DFT results

[r2SCAN+rVV10] initially bare Mo(100), after adsorbing 2.5 Cl per nm², 0.79 nm² cell (remark: from a provisional projection; r2SCAN+rVV10's magnetism here may be an artefact): mean ICOHP of the intact back bonds to Mo before the modification (surface Mo bonded to 1 Cl of the added atoms) = -2.18 eV, mean ICOHP of the intact back bonds to Mo after the modification (surface Mo bonded to 1 Cl of the added atoms) = -1.93 eV